DFT results

Compound & Space group & Case & Method & Result \\
\hline
Na2PtSe2 & Cmc21, #36 & - & r2SCAN & mass density 5.88 g/cm3; decomposition energy (negative if stable) -34 meV per atom; cohesive energy per atom 3.55 eV/atom \\
NeP2 & P63/mmc, #194 & - & r²SCAN+D4 & heat of formation 0.04 eV/atom \\
c-boron arsenide & - & gap: HSE06, wavelength: 589, thickness: 500 & r²SCAN with independent particles and HSE06's gap & polarization anisotropy of the absorption onset 0.00 eV; α(589 nm) 0.00 per μm; maximum theoretical power conversion efficiency (PCE) of a solar absorber layer 500 nm thick 0.0 %; electronic contribution to the relative permittivity at the independent-particle level 8.50 \\
InSiHS & P-3m1, #164 & - & r²SCAN+rVV10 & DOS effective mass of electrons mde 0.37 m₀; electron effective mass in the lightest direction 0.26 m₀; heaviest principal electron mass 0.93 m₀; CB to CB+1 separation ΔE at the CBM k-point 1.52 eV; density of states effective mass of holes mdh 1.66 m₀; minimum eigenvalue of the hole effective-mass tensor 0.34 m₀ \\
KLiZrF6 & F-43m, #216 & - & r2SCAN & εs 7.2 \\
LiZrS2 & R-3m, #166 & - & r2SCAN & second-highest principal plasma energy divided by the highest 1; mean interband contribution to Im ε between 800 and 2500 nm 0.2; ⟨σ_abs⟩/V over the 700–1350 nm band for a small sphere in H₂O 24.3 μm² per μm³; ⟨σ_abs⟩/V over the 400–700 nm band for a small sphere in H₂O 6.0 μm² per μm³ \\
CsAgIBr & Cmcm, #63 & - & r²SCAN+rVV10 & heat of formation -1.14 eV/atom \\
BaInSn4 & P6/mmm, #191 & - & PBEsol & mass density 6.92 g/cm3; density of states at the Fermi level 0.47 per eV per atom \\